Calculated properties

pyrite-type NiS$_2$ (Pa$\bar{3}$, cubic)
functional: DFT-r2SCAN
total magnetic moment per atom: 0.00 μB/atom

Dy$_2$SnSe (I4$_1$/amd, tetragonal)
functional: DFT-r2SCAN
remark: 4f moments left out
total magnetic moment per atom: 0.00 μB/atom

Lu$_3$Zr$_4$N$_8$ (C2/m, monoclinic)
functional: DFT-r2SCAN
total magnetic moment per atom: 0.00 μB/atom

Ra2Mg17 (R-3m)
functional: DFT-r2SCAN
total magnetic moment per atom: 0.00 μB/atom

NaMn$_4$N$_4$ (I4/m, tetragonal)
functional: DFT-r2SCAN
total magnetic moment per atom: 0.00 μB/atom

Bi$_4$HgSe$_7$ (C2/m, monoclinic)
functional: r²SCAN+rVV10
total magnetic moment per atom: 0.00 μB/atom

K4MnO4 (P-1)
functional: r²SCAN+U
remark: the magnetic order is undecided
total magnetic moment per atom: 0.33 μB/atom

Mg$_{31}$Ru$_{32}$SiP$_{32}$ (Cm, monoclinic)
functional: DFT-PBEsol
total magnetic moment per atom: 0.00 μB/atom